r2SCAN ΔSCF on r2SCAN+rVV10 geometries gives an O atom (in C2H4O2; bonded to C, and to Si of the surface) of reacted acetic acid (inserted into a surface Si-Si bond) on Si(100)-(2×1), with one NH2 and one H on each dimer, and every NH2 on the same side of the row (coverage 0.85 per nm²) (remark: other products may be lower) an O 1s binding energy (referenced to the vacuum level of the adsorbate-free surface, calibrated to one measured line) of 535.83 eV.

ωB97X-D3(BJ) predicts that the product adduct in the gas-phase ligand-exchange reaction of AlF₃ with AlH(CH₃)₂ to give AlHF₂ and Al(CH₃)₂F (spin singlet) has a r_Al–F (bond cleaved in the reaction) of 1.80 Å, a MBO of the Al–F bond that breaks in the reaction of 0.63, a r_Al–H (bond cleaved in the reaction) of 3.87 Å, a MBO of the Al–H bond that breaks in the reaction of 0.00, a r(Al–H) for the bond made in the reaction of 1.56 Å and a Mayer bond order of the Al–H bond formed in the reaction of 0.97.

r2SCAN + a Boltzmann size-effect model gives CsCl-type AuZn (single-crystalline, (111) top surface, in-plane current with I ⟂ [10-1], specularity parameter p = 0 at all surfaces) (remark: not checked against measurements; its bulk resistivity comes from a calculation that missed its lab check; the phonons aren't converged; the lattice has imaginary phonons at 295 K in one or more functionals) a thin-film resistivity at 295 K and 5 nm thickness of 19.3 μΩ cm, a thin-film resistivity at 295 K and 10 nm thickness of 14.8 μΩ cm and a thin-film resistivity at 295 K and 20 nm thickness of 12.5 μΩ cm.

r2SCAN+rVV10 predicts that the ligand transfer F* + SiHCl(CH3)2 → Cl* + SiHF(CH3)2, which hands Cl to a top Al atom (originally bonded to 2 O and 2 F) on α-Al₂O₃(0001) slab with a fluorinated surface holding 10.2 F per nm² (A = 1.37 nm² per surface cell) (remark: this method missed its lab check on barriers; the starting site has a lower form) has an intrinsic activation energy (relative to the adsorbed reactant) of 0.49 eV, an energy of the transition state relative to the isolated reactants of -0.26 eV, a transition-state energy relative to the adsorbed products of 0.58 eV and an overall barrier including desorption (largest rise from any state to a later one) of 0.65 eV.